With DFT-PBE, we obtain for a (1 0 0)-oriented surface of AuSn₂Sb₂ [#41] (9.9 Å film) a workfunction of 4.04 eV.

Calculations on an isolated sheet of trigonal iron thiogallate (2 layers) with DFT (LDA) yield a workfunction of 4.57 eV.

With optB88-vdW, we obtain for the (100) surface of SrPd2As2 [I4/mmm] (8.7 Å film) a workfunction of 4.07 eV.

With DFT-r2SCAN, we obtain for a (112̄0)-oriented surface of PdAuCuSn₂ [#156] (8.9 Å film) a workfunction of 4.56 eV.

With DFT-r2SCAN, we obtain for a (1 0 0)-oriented surface of ordered Mg₀.₅Zn₀.₅O [#65] (7.8 Å film) a workfunction of 6.05 eV.

Calculations on a (101̄0)-oriented surface of NiCdSn₂ [#164] (7.3 Å film) with DFT-PBEsol yield a workfunction of 4.24 eV.

With DFT-PBEsol, we obtain for a (110) surface slab of KHg₂ (about 9 Å thick, with Ag for the outermost Hg) a workfunction of 3.04 eV.

With RPBE, we obtain for a (101̄0)-oriented surface of delafossite copper indium oxide [#166] (5.8 Å film) a workfunction of 5.39 eV.